Computed values

P-3m1 Nd2O2S(0001) on P63/mmc WS2(0001) / r²SCAN+rVV10 with HSE06 band edges (remark: 4f levels left out) / valence offset (film less substrate) -0.08 eV / conduction offset (film less substrate) 2.30 eV
tetragonal Sr2ZnN2 (110)/hexagonal BeO (10-10) heterostructure / r²SCAN+rVV10 with HSE06 band edges / valence offset (film less substrate) 3.48 eV / conduction offset (film less substrate) -4.49 eV
I-42d ZnSnAs2(100) on F-43m InP(100), fit 2 / r²SCAN+rVV10 with HSE06 band edges (remark: not checked against measurements) / valence offset (film less substrate) 0.54 eV / conduction offset (film less substrate) -0.20 eV
F-43m GaSb(110) on P-4m2 InGaSb2(100) [zincblende (110)], fit 3 / r²SCAN+rVV10 with HSE06 band edges (remark: this method missed its lab check) / valence offset (film less substrate) -0.07 eV / conduction offset (film less substrate) 0.44 eV
M'-type GdTaO4 (001)/cubic Si (110) heterostructure / r²SCAN+rVV10 with HSE06 band edges (remark: 4f levels left out) / valence offset (film less substrate) -3.47 eV / conduction offset (film less substrate) 1.01 eV
layered LiNbO2 (0001)/TiO2 (110) (P42/mnm) heterostructure / r²SCAN+rVV10 with HSE06 band edges / valence offset (film less substrate) 3.05 eV / conduction offset (film less substrate) 2.03 eV
hexagonal MgTe (11-20)/antifluorite K2S (110) heterostructure / r²SCAN+rVV10 with HSE06 band edges / valence offset (film less substrate) -0.05 eV / conduction offset (film less substrate) -0.29 eV
I-42d CuInSe2(110) on P-4m2 AlInP2(100) [zincblende (110)] / r²SCAN+rVV10 with dielectric-dependent hybrid r²SCAN band edges (remark: not checked against measurements) / valence offset (film less substrate) 0.39 eV / conduction offset (film less substrate) -1.20 eV
F-43m GaP(100) on P-4m2 InGaP2(001) [zincblende (100)], fit 3 / r²SCAN+rVV10 (remark: not checked against measurements) / valence offset (film less substrate) -0.13 eV / conduction offset (film less substrate) 0.26 eV
R3m MoS2(0001) on R-3m CaCN2(11-20) / r²SCAN+rVV10 with HSE06 band edges / valence offset (film less substrate) -0.19 eV / conduction offset (film less substrate) -3.63 eV
B1 MgO (100)/cubic BaSnO3 (100) heterostructure / r²SCAN+rVV10 with HSE06 band edges / valence offset (film less substrate) 0.16 eV / conduction offset (film less substrate) 4.27 eV
orthorhombic RuAs2 (010)/orthorhombic YCrO3 (110) heterostructure / r²SCAN+rVV10 with HSE06 band edges / valence offset (film less substrate) 1.49 eV / conduction offset (film less substrate) -1.95 eV
cubic AlP (110)/tetragonal BaSrTi2O6 (100) [perovskite (110)] heterostructure / r²SCAN+rVV10 with HSE06 band edges / valence offset (film less substrate) 2.81 eV / conduction offset (film less substrate) 1.77 eV
Fm-3m Li2O(111) on Fd-3m Si(100) / r²SCAN+rVV10 with HSE06 band edges / valence offset (film less substrate) -3.71 eV / conduction offset (film less substrate) 1.84 eV
orthorhombic Cu2ZnSiS4 (010)/cubic ZrO2 (111) heterostructure / r²SCAN+rVV10 with HSE06 band edges / valence offset (film less substrate) 2.37 eV / conduction offset (film less substrate) 0.07 eV
InSe (0001) (P63/mmc)/cubic BeSe (110) heterostructure / r²SCAN+rVV10 with HSE06 band edges / valence offset (film less substrate) 0.67 eV / conduction offset (film less substrate) -1.55 eV
chalcopyrite MgGeAs2 (110)/tetragonal InGaP2 (112) [zincblende (110)] heterostructure / HSE06 hybrid DFT (remark: not checked against measurements) / valence offset (film less substrate) 0.07 eV / conduction offset (film less substrate) -0.20 eV
α-CaF2 (110)/tetragonal BaSrTi2O6 (100) [perovskite (110)] heterostructure / r²SCAN+rVV10 with HSE06 band edges / valence offset (film less substrate) -3.61 eV / conduction offset (film less substrate) 2.57 eV
trigonal HfS2 (0001)/hexagonal LiO (0001) heterostructure / r²SCAN+rVV10 with HSE06 band edges / valence offset (film less substrate) -0.37 eV / conduction offset (film less substrate) -2.88 eV
orthorhombic Ag2SiO3 (011)/cubic PbSe (110) heterostructure / r²SCAN+rVV10 with HSE06 band edges / valence offset (film less substrate) -1.38 eV
tetragonal ZnSnAs2 (110)/tetragonal AgInS2 (110) heterostructure / r²SCAN+rVV10 with HSE06 band edges (remark: not checked against measurements) / valence offset (film less substrate) 0.96 eV / conduction offset (film less substrate) 0.15 eV
cubic Si (100)/cubic Ge (100) heterostructure, fit 2 / HSE06 hybrid DFT / valence offset (film less substrate) -0.80 eV; vs expt.: the interface of Si with Ge: valence band offset 0.74 eV (in size, Ge grown on Si, not strain-free)
cubic CdS (100)/cubic GaAs (100) heterostructure, fit 2 / r²SCAN+rVV10 with HSE06 band edges / valence offset (film less substrate) -1.19 eV
orthorhombic BeSiN2 (010)/cubic BeSe (110) heterostructure / r²SCAN+rVV10 with HSE06 band edges / valence offset (film less substrate) -1.82 eV / conduction offset (film less substrate) 1.35 eV
cubic AlP (100)/orthorhombic BaCO3 (101) heterostructure / r²SCAN+rVV10 with HSE06 band edges / valence offset (film less substrate) 3.35 eV / conduction offset (film less substrate) -0.65 eV
tetragonal Ba2ZnN2 (001)/B1 LiF (100) heterostructure / r²SCAN+rVV10 with HSE06 band edges / valence offset (film less substrate) 6.55 eV / conduction offset (film less substrate) -4.11 eV
tetragonal AgAlSe2 (110)/trigonal ZrSe2 (0001) heterostructure / r²SCAN+rVV10 with HSE06 band edges / valence offset (film less substrate) -0.44 eV / conduction offset (film less substrate) 1.02 eV
monoclinic Ta2O5 (100)/orthorhombic AlInN2 (010) [wurtzite (10-10)] heterostructure / r²SCAN+rVV10 with HSE06 band edges / valence offset (film less substrate) -1.51 eV / conduction offset (film less substrate) 0.66 eV
Cmc21 Zn2PN3(100) on Fm-3m HfO2(110) / r²SCAN+rVV10 with HSE06 band edges / valence offset (film less substrate) 1.44 eV / conduction offset (film less substrate) 0.22 eV
cubic CdTe (100)/monoclinic Y2SiO5 (10-1) heterostructure / r²SCAN+rVV10 with HSE06 band edges / valence offset (film less substrate) 3.10 eV / conduction offset (film less substrate) -2.17 eV
R3c Ag3AsS3(11-20) on R-3m SrCN2(01-12) / r²SCAN+rVV10 with HSE06 band edges / valence offset (film less substrate) 1.06 eV / conduction offset (film less substrate) -1.58 eV
tetragonal Ga2AsP (001) [zincblende (100)]/tetragonal ZnP2 (001) heterostructure / r²SCAN+rVV10 with HSE06 band edges / valence offset (film less substrate) 0.36 eV / conduction offset (film less substrate) -0.01 eV